the reaction Ru(EtCp)(dmpd)* → Ru(EtCp)* + dmpd* on Ru(10-15) precovered with 5.9 CO per nm², 1.69 nm² cell, dmpd: 2,4-dimethylpentadienyl / optB88-vdW//rev-vdW-DF2 (remark: the same calculation in rev-vdW-DF2 missed its lab check on clean surfaces' barriers; the barrier may be too high, as the path starts above the reactants' lowest state; only an estimate, as no saddle converged) / E<sub>TS</sub> − E<sub>IS</sub>, with the adsorbed reactant as initial state 0.32 eV
Ti migration in bulk Al / DFT (PBEsol) (remark: the same calculation in r2SCAN missed its lab check) / E(substitutional Ti) − E(most stable Ti state there) 0.00 eV / energy difference between the substitutional Ti–vacancy pair on Al sites and the most stable state of Ti there 0.69 eV
the reaction N2H4* → NH2NH* + H* on Mo(110) precovered with 2.7 N(CH3)2 per nm², 1.12 nm² cell / RPBE//rev-vdW-DF2 (remark: any barrier to entering the layer is left out) / E<sub>a</sub>,app (from the gas-phase reactant) 0.09 eV
α-cristobalite SiO<sub>2</sub>(101) surface with 4.9 single silanol groups per nm², Si atom (in C6H18ClInSbSi2; bonded to 3 C and Sb; one of 2 alike) of the adsorbed product of the step O-InCl2* + Sb(SiMe3)3 → O-InCl(Sb(SiMe3)2)* + SiMe3Cl (earlier: InCl3 monomer binds at O-H and loses Cl as HCl), coverage 0.61 per nm² / r2SCAN ΔSCF on r2SCAN+rVV10 geometries (remark: not checked against measurements; the product may have lower forms; less sure, as electrons probably drifted into a level that the hole pulls down) / core-level Si 2p3/2 binding-energy shift (relative to Si bonded to 3 C and Sb in gaseous Sb(SiMe3)3) 0.31 eV / final-state (screening) part of the Si 2p3/2 shift (relative to Si bonded to 3 C and Sb in gaseous Sb(SiMe3)3) -0.51 eV
clean GaN(10-10), C atom (bonded to 3 H and C) of intact adsorbed EtSH, coverage 1.01 per nm² / PBEsol ΔSCF on r2SCAN+rVV10 geometries (remark: its lab check passed, but had no case like this; at best metastable, as a reacted form is lower) / C 1s BE (vs. E<sub>vac</sub> of the adsorbate-free surface, one-point calibration to experiment) 290.47 eV
amorphous In-Zn mixed oxide with a molar In-to-Zn ratio of 1:5, O atom (neighbours Zn at 1.95 Å (which has 4 O), Zn at 1.96 Å (4 O), Zn at 1.96 Å (4 O), Zn at 2.01 Å (4 O)), defect-free, quenched sample 4, 1 eV broadening, energy scale calibrated to ZnO's measured peak / LAK with a full core hole on r2SCAN geometries (remark: not checked against measurements; a learned potential made the glass) / oxygen K-edge photoabsorption cross section at peak 1 of 3 1.14 Mb / σ<sub>abs</sub> at O K-edge peak 2 of 3 0.46 Mb / O K-edge XANES peak cross-section (peak 3 of 3) 0.35 Mb
wurtzite AlN with Mg on 25% of the cation sites and Hf on 25% of the cation sites, with the dopants filling adjacent basal planes in turn, stress-free, Al24Mg12Hf12N48 cell / DFT (LDA) (remark: the same calculation in r2SCAN+rVV10 missed its lab check) / electromechanical coupling factor kt² 10.5 %
reaction Si(CH3)3(OCH(CH2N(CH3)2)(CH3))* → Si(CH3)2(OCH(CH2N(CH3)2)(CH3))* + CH3* on Cu(111) / rev-vdW-DF2 / Si-C separation at the saddle point for the dissociating bond 2.27 Å / abs(ν<sub>imag</sub>) at the TS, rigid slab 195 cm^-1 / net adsorbate charge at the transition state from Bader analysis -0.09 e / ΔZPE‡ (forward) -0.03 eV
antipolar orthorhombic (Pbca) HfO2 with Sc on 12.5% of the cation sites and compensating vacancies on 3.12% of the O sites, clamped to the polar phase's (111) plane at -2% biaxial strain, in its own lowest orientation, one quasi-random Hf28Sc4O62 cell / r2SCAN+rVV10 (remark: not checked against measurements) / shortest pseudocubic lattice parameter 4.985 Å / b<sub>pc</sub> (a<sub>pc</sub> ≤ b<sub>pc</sub> ≤ c<sub>pc</sub>) 5.041 Å / longest edge of the pseudocubic cell 5.154 Å
amorphous In-Ga-Zn-O (In:Ga:Zn = 3:1:2), In atom (bonded to 5 O and 1 H; to 6 O without the defect; 2.23 Å from the defect) at an O vacancy holding one H (charge -1; as H on metal; the missing O was bonded to 3 In and 1 Ga; nearest metals In at 2.0 Å, Ga at 2.1 Å, In at 2.2 Å, In at 2.2 Å and Zn at 3.3 Å) / LAK on r2SCAN geometries (remark: such values missed their lab check, which had only other elements; a learned potential made the glass; it may ionize in a larger cell; metals trap two of the electrons, and in HSE06 such forms are almost never as stable as charge +1) / indium-115 quadrupolar coupling C_Q 200 MHz
beta-silicon nitride, Ge dopant on a Si site next to a H interstitial defect, net spin 1 μB at charge -2 and 0 μB at charge -3, in a metastable form at charge -3 / HISS + one-dimensional multiphonon theory with HSE06 coupling (remark: it has rearranged away from the named sites; one charge is never the lowest (negative U); the pair isn't bound at some charges; the repulsion is overstated; depends on where the coupling is taken; such values missed their lab check badly, and real capture can be far faster) / electron-capture cross section of the -2 charge state at 300 K, direct multiphonon process 3.2e-23 cm²
monoclinic zirconia in P2<sub>1</sub>/c, No. 14, Os dopant on a Zr site, charge +1, spin 3/2, about C1 symmetry, nucleus: O with 1 Os at 1.94 Å and 2 Zr at 2.12 to 2.13 Å, 1.94 Å from the atom with the most spin / r2SCAN on HSE06 geometries (remark: in a test radical the isotropic part was over 25% off the all-electron value) / isotropic ¹⁷O HFCC -5.92 MHz / anisotropic part b of the ¹⁷O hyperfine interaction (A∥ = a<sub>iso</sub> + 2b) -3.55 MHz
aqueous cleavage of the Sn-O bond of Sn(OH)3-OZn(OH)(H2O)2 (a cluster model of an oxide of In, Ga, Zn or Sn, such as IGZO or ITO) by oxalic acid, 3 further explicit waters, etchant at 1 mol/L, a path on which the metal first binds the new group / ωB97M-V/C-PCM//B3LYP-D4 (remark: this method missed its lab check; the change with temperature is unreliable; the metal has fewer neighbors than in many solids, so may react far more easily than its film; the metal may hold too few waters; ωB97M-V's barriers on metals are below measured ones; forms with a further bridge, which can be much lower, were left out) / common logarithm of the transition-state theory (TST) rate per bond per second in 1 molar etchant at 80 °C 0.2
polar orthorhombic HfO<sub>2</sub> (space group 29) with cation-site Y at 12.5% and compensating O vacancies on 3.12% of the O sublattice, (111) film at +2% biaxial strain, one quasi-random Hf28Y4O62 cell, uniform polarization reversal with the polar and spacer layers swapping roles / HSE06 on r2SCAN+rVV10 geometries (remark: not checked against measurements) / energy barrier for polarization reversal 32.8 meV per formula unit
hexagonal La2O3 in P-3m1, Ti on La's site, charge 0, spin 1/2, about Cs symmetry, nucleus: Ti with 4 O at 1.91 to 2.03 Å, part of the defect and with the most spin / DD-PBE0 on HSE06 geometries (remark: not checked against measurements) / nuclear quadrupole coupling constant C<sub>Q</sub> of ⁴⁷Ti -36.2 MHz
Pt(111)/monoclinic HfO<sub>2</sub>(010)/Pt(111) stack, Hf atom (bonded to 5 O at 1.99 to 2.22 Å, 1 H at 2.31 Å and 1 Pt at 3.00 Å; bonded to the added H; 3.0 Å into the monoclinic HfO2(010) from the electrode's outer plane) at H on O's site (1.7 Å into the monoclinic HfO2(010) from the electrode's outer plane) in a stack / r2SCAN ΔSCF (remark: atoms' shifts narrowly missed their lab check; one small model of the interface; the oxide's binding energies are probably too high) / offset of the solid's Fermi-referenced Hf 4f binding energy from the vacuum-referenced Hf 4f ionization energy of gaseous HfF<sub>4</sub> -8.97 eV